First-principles data

According to r²SCAN, an In atom (with a share of the trapped electrons; neighbours O at 2.14, 2.18, 2.19 and 2.19 Å; nearest metal Ga at 2.64 Å; 2.55 Å from the defect) at an O vacancy holding one H (charge -1; as H on metal; the missing O was bonded to 1 In, 1 Ga and 2 Zn; nearest metals Zn at 1.7 Å, Ga at 2.0 Å, Zn at 2.3 Å, In at 2.5 Å and Zn at 3.2 Å) in low-density a-InGaZnO4 (ρ = 4.75 g/cm³) (remark: such values missed their lab check, which had only other elements; a learned potential made the glass; it may ionize in a larger cell; metals trap two of the electrons, and in HSE06 such forms are almost never as stable as charge +1) has a ¹¹⁵In nuclear quadrupole coupling constant (C_Q) of -226 MHz and a quadrupolar asymmetry of 0.53. According to LAK on r2SCAN geometries, an In atom (bonded to 5 O; 3.66 Å from the defect) at an O vacancy holding two H (charge +2; as one H on metal and a hydroxyl; the missing O was bonded to 3 In; nearest metals In at 2.0 Å, In at 2.3 Å, In at 2.6 Å, In at 2.9 Å and In at 3.3 Å) in a-In–Ga–Zn–O with cation ratio In:Ga:Zn = 5:1:6 (remark: such values missed their lab check, which had only other elements; a learned potential made the glass) has a ¹¹⁵In nuclear quadrupole coupling constant (C_Q) of -223 MHz.